{"compound": "Pt3Y5", "space_group": "C2/c, no. 15", "method": "DFT-r2SCAN", "formation energy [eV per atom]": -1.1}
{"compound": "VLuO3 perovskite", "method": "r²SCAN+U", "free energy of adsorbed OH [eV]": -0.79, "overpotential of oxygen evolution [V]": 1.67, "free energy of the step from OH to O [eV]": 0.29, "distance from 1.6 eV of the free energy of the step from OH to O [eV]": 1.31}